First-principles data

When Mn2Ni3Ge (P4/mmm, no. 123) is calculated with r2SCAN meta-GGA, the formation energy per atom is -0.3 eV/atom.
When MnCl (manganese(I) chloride) (Cmcm, no. 63) is calculated with r2SCAN+U+rVV10, the formation energy per atom is -0.9 eV/atom.
When Co5Si2 (R-3m, no. 166) is calculated with r2SCAN meta-GGA, the formation energy per atom is -0.3 eV/atom.
When BaLaFe2O6 (Fm-3m) is calculated with r2SCAN meta-GGA, the formation energy per atom is -2.5 eV/atom.